1. BeIBr (Ima2): PBE+D3(BJ) average bond length from I to its 2 closest atoms 2.409 Å